formula, space group, system, theory, maximum long-time d-shell magnetic moment in the paramagnetic phase [Bohr magnetons], max. instantaneous d moment [Bohr magnetons]
V3P, Pm-3n, "chlorine dopant on a phosphorus site, substituted fraction x = 1/8", PBEsol+DMFT, 0.118, 1.855